First-principles data

Compound	Symmetry	Case	Theory	Fraction of the mode's kinetic energy on one N atom 1.18 Å from the defect N atom	Fraction of the mode's kinetic energy localized on the defect's N atom	Mode KE fraction on one Sc (2.31 Å from defect N)	Mode KE fraction on one Ga (2.02 Å from defect N)	Angle between the c axis and the displacement of the defect N atom [degrees]
wurtzite GaN	P63mc	Sc on Ga's site next to interstitial N, charge +2, Cs symmetry, local vibrational mode: the 3rd highest of 3, in a phonon gap	r2SCAN meta-GGA	0.39	0.36	0.09	0.04	26